First-principles data

At the PW6B95-D3(BJ)//ωB97X-D3(BJ) level, Co(tmeda)Cl2 + NH2 → Co(CH3N(CH2)CH2CH2N(CH3)CH3)Cl2 + NH3 (gas-phase abstraction) (tmeda: tetramethylethylenediamine) (remark: the same calculation in ωB97M-V missed its lab check on activation energies) shows an activation enthalpy at 298 K relative to the separated reactants on the triplet surface of 42.1 kJ mol⁻¹.
At the LAK on r2SCAN geometries level, a Ga atom (bonded to 4 O; 3.64 Å from the defect) at interstitial H (charge +1; as a hydroxyl; nearest metals Ga at 2.3 Å, Zn at 2.4 Å, Ga at 2.5 Å, Ga at 2.5 Å and Zn at 2.6 Å) in amorphous Ga-Zn oxide (Ga:Zn = 2:1) (remark: such values missed their lab check; a learned potential made the glass) shows a ⁷¹Ga quadrupole coupling C_Q (eQV_zz/h) of -15.9 MHz.
At the optB88-vdW//rev-vdW-DF2 level, the SiH4* → SiH3* + H* elementary reaction on Si-terminated IrSi ((011) facet, axes b < a < c) with an F precoverage of 5.7 per nm² (in-plane cell area 1.57 nm²) (remark: the same calculation in rev-vdW-DF2 missed its lab check on clean surfaces' barriers; the surface itself rearranges; an adsorbed state may be short-lived; the layer rearranges into a lower form than its reference; the layer has a lower arrangement that the search missed; the saddle has no imaginary mode on a rigid slab) shows a reverse reaction barrier with respect to separately adsorbed products of 0.96 eV.
At the r2SCAN+rVV10 level, a surface Ga atom (bonded to 3 O, and to N of the adsorbate; 1.1 Å below the adsorbate-free surface's top heavy atom) beside the adsorbed product of the step O-Hf(NEtMe)3* + H2O → O-Hf(NEtMe)2(OH)* + HNEtMe (earlier: Hf(NEtMe)4 binds at O-H and loses NEtMe as HNEtMe) on a-InGaZnO4 with OH coverage of 6.9 nm⁻² (θ = 0.86 nm⁻²) (remark: one small patch, and a learned potential made the glass; the surface is metastable, as it has a lower form; the product may have lower forms) shows a shortest Ga–O bond length of 1.84 Å, a Ga-O bond length (max) of 1.87 Å and a surface–adsorbate Ga–N bond length of 1.95 Å.